DFT results

When CoNi₂Ge₆ in I4/mmm is calculated with DFT-PBE, the density of states within about 0.2 eV of the Fermi energy is 0.336 states/eV per atom.